First-principles data

LDA run on CaCu8As4 [I4/m], neutral Cu interstitial, 26-atom cell, from the pure elements (remark: doubtful: it includes the strain energy of another functional's geometry) finished: defect formation enthalpy ΔHf = 0.51 eV
HSE06 run on α-uranium oxide tetrafluoride, V_O^{×}, 36-atom supercell, elemental reference states (remark: doubtful: it includes the strain energy of another functional's geometry) finished: defect formation enthalpy ΔHf = 0.87 eV
HSE06 run on Au4Hf2ZrSn4 [I-42m], neutral Zr-on-Sn antisite (site 1 of 2), 33-atom cell, from the pure elements (remark: doubtful: it includes the strain energy of another functional's geometry) finished: defect formation enthalpy ΔHf = 2.18 eV
r²SCAN run on CoMg6Sn2 [P-62m, no. 189], Sn_Mg^{×} (8-fold site), 27-atom supercell, elemental reference states (remark: doubtful: it includes the strain energy of another functional's geometry) finished: defect formation enthalpy ΔHf = -0.47 eV
vdW-DF-cx run on Hf2S4Se6Sn3 [P3m1, no. 156], Sn_i^{×}, 45-atom supercell, elemental reference states (remark: doubtful: it includes the strain energy of another functional's geometry) finished: defect formation enthalpy ΔHf = 0.41 eV
r²SCAN run on Ag8In3Sr3 [C2/m, no. 12], V_In^{×} (next to 6 Ag and 2 In), 28-atom supercell, elemental reference states finished: defect formation enthalpy ΔHf = 1.02 eV
HSE06 run on AgAu12In3 [Amm2, no. 38], Ag_In^{×} (site 1 of 2), 32-atom supercell, elemental reference states (remark: doubtful: it includes the strain energy of another functional's geometry) finished: defect formation enthalpy ΔHf = 0.47 eV
MACE-MPA-0 (machine-learned potential) run on FeGaZr4 [P4/mcc, no. 124], V_Zr^{×}, 24-atom supercell, elemental reference states finished: defect formation enthalpy ΔHf = 2.79 eV
rVV10 run on GeSb2Sc2Te7 [P-3m1, no. 164], Ge_Sb^{×}, 36-atom supercell, elemental reference states finished: defect formation enthalpy ΔHf = 0.31 eV
PBEsol run on C2Hf4N3Nb [I4mm, no. 107], H_i^{×}, 50-atom supercell, elemental reference states finished: defect formation enthalpy ΔHf = 1.40 eV
LDA run on Pt3Ag4 [R3], neutral N interstitial, 28-atom cell, Ag-rich (remark: doubtful: it includes the strain energy of another functional's geometry) finished: defect formation enthalpy ΔHf = 1.03 eV
r²SCAN run on PdRb2I6 [I4/m], neutral antisite I on the Pd sublattice, 36-atom cell, from the pure elements (remark: doubtful) finished: defect formation enthalpy ΔHf = 1.98 eV